First-principles data

H/Si(111) at 1 ML coverage (one H atop each surface Si), band of the skeletal bend at Mo bonded to Cl, two O and Si (mixed with the motion of the slab's own bonds; Mo-Cl stretch of Cl bonded to Mo; one mode per cell) at the reacting site after the step Si-H* + MoO2Cl2 → Si-MoO2Cl* + HCl, 1.2 nm² surface cell; DFT (PBEsol) (remark: the product may have lower forms; less sure, as it couples to atoms that were held); harmonic vibrational frequency 313 cm^-1
α-cristobalite SiO2(101) with a single-silanol density of 4.9 nm⁻², band of the O-H stretch of hydrogen-bonded OH bonded to Mo and Si (one mode per cell) at the reacting site after the step Mo(CO)6 → Mo(CO)5* + CO, 1.6 nm² surface cell; rev-vdW-DF2 (remark: such values missed their lab check in r2SCAN+rVV10; the product may have lower forms); harmonic vibrational frequency 3341 cm^-1